DFT results

crystal; space group; case; theory; remark; E_seg per Mn atom (bulk → relaxed cleavage surface, negative values weaken cohesion) [eV]; relative change in relaxed W_sep vs. the pure crystal [%]
copper; Fm-3m; brittle cleavage along a (111) sheet of Mn solutes occupying Cu lattice sites, 1 Mn per 4 primitive in-plane unit cells (planar density 4.52 × 10¹⁴ cm⁻²), electrically neutral cell, fracture plane between layers initially 2.06 Å apart; r2SCAN+rVV10 on r2SCAN geometries; the same calculation in r2SCAN missed its lab check; -0.22; -4.3
aluminum; Fm-3m; brittle cleavage along a (111) sheet of Mn solutes occupying Al lattice sites, 1 Mn per 4 primitive in-plane unit cells (planar density 3.63 × 10¹⁴ cm⁻²), electrically neutral cell, fracture plane between layers initially 2.30 Å apart; r2SCAN+rVV10 on r2SCAN geometries; the same calculation in r2SCAN missed its lab check; 0.16; 4.3